- Na2CdSe2 (Cc): r2SCAN+rVV10 calculated density 4.09 g/cm^3, formation energy with respect to competing phases 28 meV atom⁻¹, atomization energy per atom 2.84 eV per atom